hexagonal NiPdSi in P-62m
functional: DFT (r2SCAN)
mean Bader effective charge QB of Ni: -0.22 e
mean Bader effective charge QB of Pd: -0.37 e
mean Bader effective charge QB of Si: 0.59 e

monoclinic C8H12Cu2O8P2 in P21/c
functional: r2SCAN+rVV10 shifted to the HSE06 gap
photon energy hν at the 1 per micron onset of direct absorption: 3.05 eV
theoretical optical absorption onset relative to Eg: 0.05 eV
photon energy hν at the 10 per micron onset of direct absorption: 5.52 eV
direct-transition absorption coefficient α(589 nm): 0.00 per μm
ideal solar cell efficiency for a 0.5 μm thick absorber with direct absorption only: 3.9 %

Lu2Rh3Cd in P-3m1
functional: DFT (r2SCAN)
main component Vzz of the EFG tensor at Lu: 3.85 ×10²¹ V/m²
EFG asymmetry parameter η at the Lu site: 0.00
Lu NQCC (absolute value): 325 MHz
position of the highest-frequency peak in the lutetium NQR spectrum: 69.7 MHz
main component Vzz of the EFG tensor at Cd: -2.32 ×10²¹ V/m²
EFG asymmetry parameter η at the Cd site: 0.00

tetragonal Ti2MnPt in P4/mmm
functional: DFT (r2SCAN)
real part of the dielectric constant at a wavelength of 633 nm: -3.8
imaginary permittivity ε″ at 633 nm: 14